{"compound": "alpha-aluminum(III) oxide", "space_group": "R-3c, rhombohedral", "system": "pair made of a Ca-on-Al substitution and a F-on-O substitution, +1 charge state, S = 1/2, symmetry close to C1", "method": "HSE06", "total spin population on the Al atoms [electrons]": -0.01, "total spin population on the Ca atoms [electrons]": 0.01, "total spin population on the F atoms [electrons]": 0.00, "total spin population on the O atoms [electrons]": 1.00}
{"compound": "wurtzite AlN", "space_group": "P63mc", "system": "B on Al's site next to Li on Al's site, charge 0, spin 1, about C1 symmetry", "method": "HSE06", "total spin population on the Al atoms [electrons]": 0.01, "total spin population on the B atoms [electrons]": -0.01, "total spin population on the Li atoms [electrons]": 0.06, "total spin population on the N atoms [electrons]": 1.95}